Ru(CH3)(CO)2/Ru(0001) | rev-vdW-DF2 | Ru-O bond length within the adsorbate: 2.23 Å